CdSe (110) [F-43m] with a CuI (110) [F-43m] overlayer by r²SCAN+rVV10 → interfacial separation energy per unit area 0.72 J/m2, minimum film–substrate interatomic distance 2.36 Å, interface dipole -0.04 eV
BaMg2Bi2 (10-11) [P-3m1] with a Ca3SnO (100) [Pm-3m] overlayer by r²SCAN+rVV10 → work of separation (WoS) 0.91 J/m2, shortest distance across the interface 2.66 Å, interface dipole -1.05 eV